Simulation summary

An In atom (with a share of the trapped electrons; neighbours O at 2.06, 2.42 and 2.43 Å; nearest metal Zn at 3.14 Å; 2.84 Å from the defect) at interstitial H (charge -1; as a hydroxyl; nearest metals In at 2.6 Å, In at 2.7 Å, Ga at 2.8 Å, In at 2.8 Å and In at 3.0 Å) in a-InGaZnO4 model prepared by cooling at 270 K/ps was studied in r2SCAN (remark: not checked against measurements; a learned potential made the glass; metals trap two of the electrons, and in HSE06 such forms are almost never as stable as charge +1; includes a lasting rearrangement of the glass; without the cell's charged background, about 0.2 eV higher per unit of positive charge; with the core hole its sign may differ), where its initial-state In 1s core-level shift (CLS) from the mean In binding energy in the defect-free film equals 0.19 eV and its initial-state In 1s core-level binding energy shift relative to the same atom in the defect-free structure equals 0.17 eV.
Within HSE06-D3(BJ)//r2SCAN+rVV10, the etch step (*NH)2(*O)SiF + HF(g) + H2O(g) → (*NH)2SiF2 + *OH + H2O(g) (HF breaking the Si-O back bond, with H2O as the proton's relay) on amorphous Si2N2O surface with 1.7 NH2/nm², 3.4 OH/nm² and 3.4 NH/nm² (at the Si that starts bonded to F at 1.59, O at 1.64, N at 1.69 and N at 1.71 Å, whose 1.64 Å bond breaks, 1.18 nm² cell) (remark: r2SCAN+rVV10 missed its lab check on barriers; a lower path may exist; its edge-sharing tetrahedra may be unusually reactive; one patch of a glass that a learned potential made; one site of one small amorphous model; the surface is metastable, as it has a lower form) is found to have an activation barrier relative to the adsorbed reactants of 2.03 eV, a ΔE‡ measured from the separated reactants of 0.91 eV and a ΔE‡_rev (adsorbed products → TS) of 2.12 eV.
Within LDA on r2SCAN+rVV10 geometries, a freestanding corundum-type Al2O3 (α phase, R-3c) nanosheet with (10-10) faces and a thickness of 6 cation layers (indexed on a 4.8 × 4.8 × 13.0 Å cell, bare) (remark: not checked against measurements) is found to have a surface energy γ (mean of both faces) of 2.6 J m⁻², an energy relative to the bulk α (corundum, R-3c) phase of 822.2 meV per cation and a magnitude of the vacuum-level offset between the two faces of 0.00 eV.
Within transition-state theory on HSE06-D3(BJ)//r2SCAN+rVV10 with a ωB97M-V cluster correction, the etch step (*Si)2(*SiF)Si• + IF5(g) → (*Si)2(*SiF)SiF + IF4(g) (the dangling bond taking F from IF5) on Si(100)-(2×1), with one F on each dimer atom (1.18 nm² cell) (remark: r2SCAN+rVV10 missed its lab check on barriers; semilocal DFT tends to lower or remove radicals' barriers) is found to have a lg(r/s⁻¹) per free surface site at 25 °C, starting from the gas at a pressure of 1 Torr of 0.8, a lg(r/s⁻¹) per free surface site at 250 °C, starting from the gas at a pressure of 1 Torr of 1.2, a lg(r/s⁻¹) per free surface site at 600 °C, starting from the gas at a pressure of 1 Torr of 1.6, a common logarithm of the elementary-step rate constant in s⁻¹ at 25 °C, referenced to the adsorbed state of 4.6, a common logarithm of the elementary-step rate constant in s⁻¹ at 250 °C, referenced to the adsorbed state of 8.3 and a common logarithm of the elementary-step rate constant in s⁻¹ at 600 °C, referenced to the adsorbed state of 10.2.
a freestanding (100)-oriented Hf0.5Zr0.5O2 thin film 6 cation layers thick, cut from the ferroelectric orthorhombic Pca2_1 phase (polar axis c, Hf and Zr in alternate planes, with 1 × (O replaced by 2 Cl) on each face per 26 Å² cell) was studied in r2SCAN+rVV10 (remark: not checked against measurements), where its layer-resolved ECoN, cation layer 1 from the positive (P+) polar surface equals 5.4, its layer-resolved ECoN, cation layer 2 from the positive (P+) polar surface equals 6.9, its layer-resolved ECoN, cation layer 3 from the positive (P+) polar surface equals 6.8, its layer-resolved ECoN, cation layer 4 from the positive (P+) polar surface equals 6.8, its layer-resolved ECoN, cation layer 5 from the positive (P+) polar surface equals 6.9 and its layer-resolved ECoN, cation layer 6 from the positive (P+) polar surface equals 5.3.
A free-standing 0.7 nm thick (110) film of Ta (Im-3m) (3 atomic layers, 300 K, current along [1-1-1]) was studied in RPBE on rescaled r2SCAN geometries (remark: not checked against measurements), where its ballistic conductance per unit width at E − E_F = -0.2 eV equals 13.0 G₀/nm, its ballistic conductance per unit width at E − E_F = -0.1 eV equals 12.6 G₀/nm, its ballistic conductance per unit width at E − E_F = +0.1 eV equals 13.5 G₀/nm and its ballistic conductance per unit width at E − E_F = +0.2 eV equals 13.3 G₀/nm.
Within r2SCAN, crystalline Si3Ge (P-4m2) with 2.5×10²⁰ cm⁻³ of Te impurities at 2.08% Ge-site occupancy (ordered alloy, periodic array of neutral dopants, at the undoped r2SCAN lattice, no spin-orbit coupling) (remark: the same calculation in HSE06 missed its lab check) is found to have an optical mass m_opt of the unperturbed host bands filled to the same electron concentration of 0.433 m₀ and a ħω_p (unscreened, undoped host in the RBA, equal electron density) of 1.27 eV.
Within r2SCAN+rVV10, the reaction O-SiMe3* + HfCl4 → O-HfCl3* + SiMe3Cl (inhibitor's displacement; following O-H* + SiMe3(NMe2) → O-SiMe3* + HNMe2; the grafted Si is bonded to one O of the surface) on alpha-cristobalite SiO2 (101) surface, single silanol coverage 4.9 /nm² (1.63 nm² cell) (remark: not checked against measurements) is found to have an activation barrier relative to the adsorbed state of 1.96 eV, an apparent barrier referenced to separated reactants of 0.86 eV, a ΔE‡_rev (adsorbed products) of 1.54 eV and a maximum uphill energy along the full pathway through desorption, from any state to any later one of 1.96 eV.
Within PBEsol (partly with r2SCAN force constants) + T-matrix and Boltzmann transport, interstitial Li in beta-Ga2O3 (C2/m) (charge +1, no free-carrier scattering, 1e20 defects/cm³, 300 K, relaxation-time approximation) (remark: the same calculation in r2SCAN missed its lab check on dopants that give free carriers; the defect's scattering is probably a little low) is found to have a 50% accumulation frequency of the lattice thermal conductivity of 2.0 THz and a Λ_ph at 50% cumulative κ_ph of 73 nm.
P on Si's site next to interstitial H in β-Si3N4 (P63/m) (in its lowest form at each charge) was studied in HSE06 (remark: not checked against measurements), where its (0/2-) CTL above the VBM equals 4.32 eV, its pressure coefficient of the (0/-2) transition level relative to the valence band maximum equals 13 meV/GPa and its d[E_C − ε(0/-2)]/dP equals 0 meV/GPa.
Within optB88-vdW//rev-vdW-DF2, the reaction cyclo[CCHCHCHCHCH]* → cyclo[CCCHCHCHCH]* + H* on Si-terminated tetragonal WSi2(112) (remark: the same calculation in rev-vdW-DF2 missed its lab check) is found to have an energy barrier for the surface reaction from the adsorbed initial state of 1.71 eV.
Within transition-state theory on rev-vdW-DF2//r2SCAN+rVV10, isopropoxodimethylaluminium adsorbed on a full inhibitor layer of aniline (bound by aniline → C6H6N* + ½ H2; 1.9 per nm²), less one molecule per cell, on bare Ru(0001) (1.57 nm² cell) (remark: not checked against measurements; with estimated vibrations) is found to have a k_B T² d ln k_des/dT for molecular desorption at 250 °C of 2.04 eV, a log10 of the molecular desorption rate constant in s⁻¹ at 150 °C of -4.6, a log10 of the molecular desorption rate constant in s⁻¹ at 250 °C of 0.0 and a log10 of the molecular desorption rate constant in s⁻¹ at 350 °C of 3.2.
Within HSE06 on r2SCAN geometries, InP (F-43m) with Be on 3.7% of the In sites (7.3×10²⁰ cm⁻³) (periodic array of neutral dopants, at the undoped r2SCAN+rVV10 lattice, no spin-orbit coupling) (remark: this method missed its lab check) is found to have a blue shift of the absorption edge of 0.369 eV, an optical effective mass of holes m*_opt of 0.507 m₀ and an unscreened free-carrier plasma energy of 1.41 eV.
gaseous GaCl3(thf) (name: trichloro(tetrahydrofuran)gallium) was studied in ωB97X-D3(BJ), where its distance from the Ga centre to the nearest ligand Cl atom equals 2.142 Å, its maximum Ga–Cl distance (central atom to ligand) equals 2.158 Å, its Ga–O separation equals 1.998 Å, its smallest chlorine–gallium–chlorine angle equals 116 deg, its widest Cl–Ga–Cl angle equals 119 deg and its smallest angle between Ga–Cl and Ga–O bonds at the same Ga atom equals 99 deg.
wurtzite ZnO with Mg on 33.3% of the cation sites ((0001) film at +1% biaxial strain, one quasi-random Zn32Mg16O48 cell, uniform polarization reversal through the layered hexagonal structure) was studied in HSE06 on r2SCAN+rVV10 geometries (remark: not checked against measurements), where its activation barrier for ferroelectric switching equals 184.0 meV per formula unit.
The reaction Hf(OtBu)4 → Hf(OtBu)3* + OtBu* (with further changes of bonds; Hf(OtBu)4 = tetrakis(tert-butoxo)hafnium) on OH-covered Cu2O(100) (5.6 bridging OH per nm²), a model for native Cu oxide (1.43 nm² cell) was studied in r2SCAN+rVV10 (remark: this method missed its lab check on barriers; crowded by its periodic images; includes a rearrangement of the surface), where its activation energy from the adsorbed state equals 0.67 eV.